DFT results

When a Cl atom (bonded to Sn, and to Hf of the surface) of intact adsorbed SnCl4 on amorphous HfO2 with a surface OH density of 6.7 nm⁻² (coverage 0.84 per nm²) is calculated with r2SCAN on r2SCAN+rVV10 geometries (remark: one small patch, and a learned potential made the glass), the Bader charge of Cl (ground state) is -0.64 e, the Bader charge of Cl (with the core hole, counting its charge) is 0.04 e and the adsorbate's gain of Bader electrons with the core hole (which overstates the charge transfer) is 0.18. When a Cl atom (bonded to Mo) of intact adsorbed MoO2Cl2 on p(2×2) asymmetric-dimer phase of clean Si0.5Ge0.5(100) (coverage 0.82 per nm²) is calculated with r2SCAN on r2SCAN+rVV10 geometries (remark: one random arrangement of the alloy; at best metastable, as a reacted form is lower; less sure, as electrons probably drifted into a level that the hole pulls down), the Bader charge of Cl (with the core hole, counting its charge) is 0.09 e and the adsorbate's gain of Bader electrons with the core hole (which overstates the charge transfer) is 0.55.